Calculated properties

Compound & Space group & Case & Functional & Result \\
\hline
Ga7P5Sb2 & R3m & - & DFT-PBEsol & formation energy from the elements -0.26 eV atom⁻¹ \\
YGaAl3N5 & Imm2 & +1.5% biaxial strain in the (100) plane & DFT (r2SCAN) & strain energy per atom 6.453 meV atom⁻¹; mean in-plane normal stress in the tension-positive convention 5.684 GPa \\